Mg2Se3S (space group Pm) | r2SCAN+D4 (remark: doubtful: it includes the strain energy of another functional's geometry) | mixing enthalpy with respect to R-3m MgSe2 and R-3m MgS2 14.71 meV/atom